Calculated properties

Within HSE06-D3(BJ) on r²SCAN+rVV10 geometries, a bilayer of GaSe-type Ga2SeTe (Se-Ga-Ga-Te from the bottom) sliding from AbbA BaaB to AbbA CbbC stacking (anion positions in capital letters, lowest atomic plane first) (remark: not checked against measurements) is found to have a change in the electrostatic potential step (top vacuum minus bottom vacuum) of -7.8 mV and a switchable 2D sheet polarization (half the size of the change in dipole per area normal to the plane) of 0.035 pC/m.

Within HSE06 ΔSCF on r²SCAN+rVV10 geometries, a surface Ti atom (bonded to 5 O, and to O of the adsorbate; 1.6 Å below the adsorbate-free surface's top heavy atom) beside intact adsorbed MeCHO on anatase TiO2(001) hydroxylated to 4.7 terminal OH groups/nm² (adsorption density 0.78 nm⁻²) (remark: the real surface's full reconstruction is left out; at best metastable, as a reacted form is lower; less sure for a transition metal in a compound) is found to have a ΔEB(Ti 2p3/2) relative to the substrate line of -0.10 eV.

Within DD-r²SCAN, an Y_Hf-N_O pair in ferroelectric orthorhombic HfO2 (lowest-energy configuration for each charge state) (remark: the supercell may bias an open shell's anisotropy; not checked against measurements) is found to have a lowest of the three principal elastic dipole components, charge +1, Fermi level pinned to the VBM (positive = lattice dilation) of 8.8 eV, an elastic dipole tensor, middle principal component, q = +1, EF at VBM, positive if the defect expands the lattice of 16.8 eV and an elastic dipole tensor, max. principal value (q = +1, EF at VBM, > 0 for expansion) of 25.8 eV.

Within G0W0@ωB97X-D3(BJ)//ωB97X-D3(BJ), gaseous InBr2I (name: dibromoiodoindium) (remark: not checked against measurements) is found to have a binding energy of occupied level 2, counted from the highest, with levels of like energy grouped of 10.9 eV, a binding energy of occupied level 3, counted from the highest, with levels of like energy grouped of 11.5 eV, a binding energy of occupied level 4, counted from the highest, with levels of like energy grouped of 12.0 eV, a binding energy of occupied level 5, counted from the highest, with levels of like energy grouped of 12.2 eV, a binding energy of occupied level 6, counted from the highest, with levels of like energy grouped of 14.6 eV and a binding energy of occupied level 7, counted from the highest, with levels of like energy grouped of 21.4 eV.

The reaction Si-CH3 + CH3OH → Si-OCH3 + CH4 of one molecule with one Si-CH3 bond in a-SiC:H with 42 at.% H (modeled as Si40C44H60) (at one 1.87 Å bond picked for a low transition state, with the attacked Si bonded to 1 H and 3 C, and the leaving C to 3 H and 1 Si at angles of 107°, 112° and 114° to the bond, at the transition state) was studied in r²SCAN+rVV10 (remark: the glass is a bond-switching model), where its net Bader charge of the silicon atom under attack equals 2.73 e, its Bader charge on the leaving C atom equals -0.59 e, its Bader charge on the O atom of the molecule equals -1.30 e and its net Bader charge on the transferring H equals 0.51 e.

Within LAK on r²SCAN geometries, an O atom (bonded to 2 In, 1 Ga and 1 Zn at 1.94 to 2.30 Å) in amorphous mixed oxide of indium, gallium and zinc in the atomic proportions 4:1:1 (melt-quench model no. 7, without defects) (remark: such values missed their lab check; a learned potential made the glass) is found to have a ¹⁷O NMR quadrupolar coupling parameter C_Q of 2.70 MHz.

An In atom (bonded to 6 O; 2.37 Å from the defect) at an O vacancy (charge +2; the missing O was bonded to 4 In; nearest metals In at 2.4 Å, In at 2.4 Å, In at 2.4 Å, In at 2.5 Å and In at 3.1 Å) in a-In2O3 was studied in LAK on r²SCAN geometries (remark: such values missed their lab check, which had only other elements; a learned potential made the glass), where its ¹¹⁵In quadrupolar coupling constant C_Q equals -104 MHz.

Within PBEsol on r²SCAN geometries, Ge migration by the vacancy mechanism in ZrN (Fm-3m) (on N's site, paired with a vacancy of N) (remark: not checked against measurements) is found to have a solute–vacancy binding enthalpy at 0 K (positive when the pair is bound) of 0.14 eV.

The band of the C-C stretch of CH3 bonded to C (mixed with the rock of CH3 bonded to C; N-C stretch of CH2 bonded to C and N; the lower in wavenumber of 2 such; 3 modes per cell) at the reacting site after the step Ge-H* + Hf(NEtMe)4 → Ge-Hf(NEtMe)3* + HNEtMe on Ge(100)-(2×1), with one H on each dimer atom (1.3 nm² cell) was studied in PBEsol (remark: not checked against measurements; the product may have lower forms), where its IR band intensity per simulation cell (electric field along the surface normal) equals 7.7 km/mol.

MoO2Cl2(ads) → MoOCl2(ads) + O(ads) on Mo3Si(110) (Si termination, H precoverage 14.8 nm⁻²) (A = 1.35 nm²) was studied in optB88-vdW//rev-vdW-DF2 (remark: the same calculation in rev-vdW-DF2 missed its lab check on clean surfaces' barriers; the layer rearranges into a higher form than its reference, and a lower one may exist; an adsorbed state may be short-lived; a lower path, on which other bonds change too, may exist), where its activation barrier relative to the adsorbed reactant equals 0.93 eV.

Within scalar-relativistic r²SCAN, a neutral Lu atom interacting with a second neutral Lu atom in vacuum (lowest electronic state found, unrestricted calculation) is found to have a mean-square total spin ⟨S²⟩ at a distance of 1.5 Å of 6.02, a mean-square total spin ⟨S²⟩ at a distance of 1.6 Å of 6.02, a mean-square total spin ⟨S²⟩ at a distance of 1.8 Å of 6.02, a mean-square total spin ⟨S²⟩ at a distance of 2 Å of 0.00, a mean-square total spin ⟨S²⟩ at a distance of 2.2 Å of 1.13 and a mean-square total spin ⟨S²⟩ at a distance of 2.4 Å of 6.02.

Within r²SCAN, an In atom (bonded to 5 O; 3.20 Å from the defect) at interstitial H (charge -1; as H on metal; nearest metals In at 1.8 Å, In at 2.0 Å, Ga at 2.8 Å, Ga at 2.8 Å and In at 3.2 Å) in indium gallium oxide (amorphous, 1 In per 5 Ga) (remark: such values missed their lab check, which had only other elements; a learned potential made the glass; usually not the lowest form at this charge; includes a lasting rearrangement of the glass) is found to have a ¹¹⁵In quadrupolar coupling constant C_Q of -264 MHz and an electric field gradient asymmetry parameter of 0.47.